{"formula": "intermetallic MoAl₄", "sg": "Cm", "case": "copper replacing molybdenum (10-fold site), substituted fraction x = 1/6", "xc": "PBEsol", "electronic density of states near the Fermi level (within about 0.4 eV) [states/eV per atom]": 0.334}
{"formula": "GeSi6C6Sn", "sg": "Cm", "case": "neutral Si vacancy (site 4 of 6), 42-atom cell", "xc": "r2SCAN+SOC", "electronic density of states near the Fermi level (within about 0.4 eV) [states/eV per atom]": 0.182}
{"formula": "intermetallic TiRh₂Sn(100) surface", "sg": "I4/mmm", "case": "film thickness 6.1 Å", "xc": "r2SCAN", "electronic density of states near the Fermi level (within about 0.2 eV) [states/eV per atom]": 0.776}
{"formula": "CsCrSe₂ (cesium chromium selenide)", "sg": "R3̄m", "case": "chlorine replacing selenium, substituted fraction x = 1/14", "xc": "r2SCAN", "cell length a [angstrom]": 3.916, "unit-cell parameter c [angstrom]": 24.06, "⟨d⟩ from the doped site to its 3 NNs [angstrom]": 2.784, "relative change in mean atomic volume [%]": 0.747}
{"formula": "YSc₂AlO₆ (yttrium scandium aluminum oxide)", "sg": "R3", "case": "neutral copper interstitial defect, 40-atom host supercell", "xc": "MGGAC", "net μ_spin per cell [μ_B]": 1, "largest on-site spin moment [μ_B]": 0.342}
{"formula": "Zn₂AgCu₃Si₂S₈", "sg": "P1", "xc": "HSE06", "formation energy from the elements [eV per atom]": -0.66}
{"formula": "La₂H₂Cl₃I", "sg": "P3m1", "xc": "HSE06+D3", "calculated maximum gap around the Fermi energy [eV]": 4.598, "calculated highest occupied to lowest unoccupied eigenvalue gap [eV]": 4.598}
{"formula": "Ba3Ga4Si2", "sg": "C2/m", "xc": "PBEsol", "volume per atom [Å3/atom]": 26.5}
{"formula": "LiGaO₂ (lithium gallium oxide)", "sg": "I4̄2d", "xc": "PBEsol", "calculated band gap [eV]": 3.24, "expt.": "LiGaO2 (Pna21): band gap 5.2 eV"}
{"formula": "intermetallic Ti₂CoCuAl₄", "sg": "R3̄m", "case": "neutral aluminum vacancy (8-fold site), 32-atom simulation cell, with respect to the elemental phases", "xc": "HSE06", "remark": "doubtful: it includes the strain energy of another functional's geometry", "formation energy E_f [eV]": -2.27}
{"formula": "intermetallic MnFePt₂Ni₄", "sg": "C2/m", "case": "aluminum replacing iron, substituted fraction x = 1/4", "xc": "SevenNet-l3i5 (machine-learned potential)", "substitution energy [eV]": -1.19}
{"formula": "Ag2In2STe3", "sg": "C2", "case": "P substituting for S, 1 in 4", "xc": "r2SCAN", "substitution energy [eV]": 1.52}